Simulation summary

PBE run on VB, film with its surfaces parallel to the (110) planes, thickness ~8 Å, Nb replacing the outermost V atoms finished: workfunction = 4.0 eV
PBEsol run on YFeNiSi2 (100) (I-4m2, no. 119), 5.8 Å thick (remark: doubtful) finished: workfunction = 4.2 eV
PBE run on rock-salt ScN (Fm-3m), (001) surface, 11.2 Å film (remark: doubtful) finished: workfunction = 3.6 eV
PBEsol run on GeCrTe3, neutral tellurium on the chromium site in a sheet, cell size N_atoms = 30 finished: workfunction = 4.5 eV
PBEsol run on Ti2NbN3 (001) (I4/mmm, no. 139), 12.8 Å thick finished: workfunction = 3.3 eV
PBE run on ordered Ta0.5Nb0.5N (010) (Pmc21, no. 26), 17.2 Å thick finished: workfunction = 3.9 eV
r2SCAN+rVV10 run on IrCoGeSi (100) (P21, no. 4), 18.4 Å thick finished: workfunction = 4.7 eV
PBE run on TiNb (I41/amd), (110) surface, 6.8 Å film finished: workfunction = 4.0 eV
PBEsol run on theta-TaN (11-20), 4.4 Å thick finished: workfunction = 4.2 eV; vs measured: TaN (phase not stated): work function = 4.3 eV (film, approximate, gate metal)
PBEsol run on TiCuAl2 (110) (P4/mmm, no. 123), 4.0 Å thick finished: workfunction = 4.1 eV
PBEsol run on PaSb2 (P4/nmm), (100) surface, 10.7 Å film finished: workfunction = 4.1 eV
LDA run on GaSbTe3 (R3m, no. 160), freestanding sheet, 2-layer stack (remark: doubtful) finished: workfunction = 4.8 eV
PBEsol run on ZrRuN2 (11-20) (R-3m, no. 166), 4.9 Å thick finished: workfunction = 4.1 eV
LDA run on MgZnO2 (Cmmm), (010) surface, 3.9 Å film finished: workfunction = 4.9 eV
PBEsol run on PtS2 (110) (Pa-3, no. 205), 10.3 Å thick finished: workfunction = 5.5 eV
PBEsol run on MgCdZn2O4 (010) (Amm2, no. 38), 11.8 Å thick finished: workfunction = 5.5 eV